| formula | symmetry | system | observed | theory | result |
|---|---|---|---|---|---|
| BiSb3Te6 | #6 | - | Bi0.5Sb1.5Te3 (alloy, R-3m): shear modulus 21.1 GPa (initial sample before powdering, 4 mass% excess Te, ultrasonic), Young's modulus 42 GPa (polycrystal, hot pressed, PEM), Poisson's ratio 0.24 (polycrystal, zone melted, parallel to growth direction) | MACE-MPA-0+D3(BJ) (machine-learned potential) | modulus of rigidity (Hill average) 17.67 GPa; Young's modulus (Voigt–Reuss–Hill average) 45.82 GPa; max. Γ phonon freq. (computed cell) 171.8 cm-1; ΔE_mix vs. R-3m Sb2Te3 and R-3m Bi2Te3 1.803 meV/atom; Hill-averaged Poisson ratio 0.297 |
| NiRhSc2 | #123 | on the lattice of Sc2RhPd | - | HSE06 | DOS within ~0.2 eV of EF 0.402 states/eV per atom; mean carrier speed at the Fermi energy 6.347 10⁵ m/s |